formula; space group; functional; remark; result
Ba₃SnO(110) deposited on PtO₂(010); -; r2SCAN+rVV10; this method failed a lab check: work of separation; work of separation 3.06 J/m²
Fm-3m LiF(100) on Pnma SrHfO3(010); -; r2SCAN+rVV10; -; "work of separation 1.29 J/m²; shortest nearest-neighbor distance across the interface 2.01 Å; interface dipole (ID) -0.487 eV"
GaInTeO₆; P4₂nm; r2SCAN+rVV10; -; bulk modulus 203 GPa
SrHfO₃(010) deposited on SrBi₂Ta₂O₉(100); -; r2SCAN+rVV10; -; "shortest nearest-neighbor distance across the interface 2.14 Å; interface dipole (ID) -1.10 eV"
Ga₂AsP(100) [zincblende (110)] deposited on InN(112̄0); -; r2SCAN+rVV10; -; "work of separation 1.42 J/m²; shortest nearest-neighbor distance across the interface 1.73 Å; interface dipole (ID) 0.464 eV"
Hf₃Si₂(110) deposited on CaO(100), lattice match 2; -; r2SCAN+rVV10; -; "shortest nearest-neighbor distance across the interface 1.84 Å; interface dipole (ID) 3.42 eV"
Nb₂GaC(0001) deposited on cubic GeTe(111); -; r2SCAN+rVV10; this method failed a lab check: work of separation; work of separation 2.72 J/m²
MgO(100) contacted by V₂B₃(010); -; r2SCAN+rVV10 with HSE06 band edges; this method failed a lab check: a barrier's change between two metals on one substrate; "electron Schottky barrier 1.83 eV; hole Schottky barrier 4.87 eV"
LiI(100) deposited on SrCaGe(100); -; r2SCAN+rVV10 with HSE06 band edges; -; "VBO (film relative to the substrate) -3.18 eV; CBO (film relative to the substrate) 0.932 eV"
Li₂S(111) deposited on CaZn₂P₂(0001), lattice match 2; -; r2SCAN+rVV10 with HSE06 band edges; -; "VBO (film relative to the substrate) -1.53 eV; CBO (film relative to the substrate) 1.30 eV"
Mg(0001) deposited on TaB(010); -; r2SCAN+rVV10; -; "work of separation 3.13 J/m²; shortest nearest-neighbor distance across the interface 2.76 Å; interfacial contact potential -0.490 eV"
Li₂S(110) deposited on Bi₂GeO₅(100); -; r2SCAN+rVV10; -; "work of separation 1.28 J/m²; shortest nearest-neighbor distance across the interface 1.90 Å; interface dipole (ID) -0.635 eV"
Fm-3m CaS(100) on F-43m InP(110); -; r2SCAN+rVV10 with HSE06 band edges; -; "VBO (film relative to the substrate) -1.30 eV; CBO (film relative to the substrate) 0.712 eV"
AlGaTeO₆; P4₂nm; r2SCAN meta-GGA; -; atomic volume 10.0 Å³ per atom
Ba/Ge(110); -; r2SCAN meta-GGA; -; interfacial energy -1.33 J/m²
CaTe(100) deposited on GeSe(100); -; r2SCAN+rVV10; -; "work of separation 0.453 J/m²; shortest nearest-neighbor distance across the interface 3.07 Å; interface dipole (ID) -0.526 eV"